First-principles data

crystal & case & functional & remark & solution energy (taking up hexagonal La2O3 and H2O and giving off monoclinic HfO2) [eV per La] & change on doping in the vacuum-level step (face near the dopants minus far face) [eV] \\
\hline
a free-standing (100) film of 6 cation layers cut from polar orthorhombic (Pca21) HfO2 & polar axis c, 1×2 cell, bare, doped with 1 La for Hf and 1 interstitial H per 51 Å² cell, dopants in the second cation layer & PBEsol on r2SCAN+rVV10 geometries & not checked against measurements; includes a lasting rearrangement of the host; includes a move of the H to the surface & 0.131 & -0.82 \\